At the HSE06 on r2SCAN geometries level, the 12 Ga atoms in amorphous mixed oxide of indium, gallium and zinc in the atomic proportions 2:1:3 (melt-quench model no. 3, without defects) (remark: such values missed their lab check; a learned potential made the glass) shows a mean absolute ⁷¹Ga quadrupolar coupling constant C_Q over all sites of 14.1 MHz, an average absolute ⁷¹Ga NQCC (C_Q) across the 9 sites bonded to 4 O atoms of 14.3 MHz and an average absolute ⁷¹Ga NQCC (C_Q) across the 3 sites bonded to 5 O atoms of 13.4 MHz.
At the r2SCAN with semicore states level, non-crystalline In-Ga oxide of metal composition In:Ga = 2:1 (defect-free) (remark: such values missed their lab check; a learned potential made the glass) shows a mean size of the quadrupole coupling C_Q of ⁷¹Ga, highest of 8 quenched samples of 21.1 MHz and a 1σ variation of the mean ⁷¹Ga C_Q magnitude across 8 quenched samples of 1.6 MHz.
According to r2SCAN, the 24 Ga atoms in non-crystalline Ga-Zn oxide of metal composition Ga:Zn = 1:2 (melt-quench model no. 4, without defects) (remark: such values missed their lab check; a learned potential made the glass) has a mean absolute ⁷¹Ga quadrupolar coupling constant C_Q over all sites of 14.5 MHz, an average absolute ⁷¹Ga NQCC (C_Q) across the 19 sites bonded to 4 O atoms of 14.9 MHz and an average absolute ⁷¹Ga NQCC (C_Q) across the 5 sites bonded to 5 O atoms of 12.8 MHz.
According to r2SCAN, the 18 Ga atoms in amorphous In-Ga oxide (In:Ga = 3:1) (defect-free, quenched sample 7) (remark: such values missed their lab check; a learned potential made the glass) has a mean absolute ⁷¹Ga quadrupolar coupling constant C_Q over all sites of 16.2 MHz, an average absolute ⁷¹Ga NQCC (C_Q) across the 10 sites bonded to 4 O atoms of 14.4 MHz and an average absolute ⁷¹Ga NQCC (C_Q) across the 6 sites bonded to 5 O atoms of 20.4 MHz.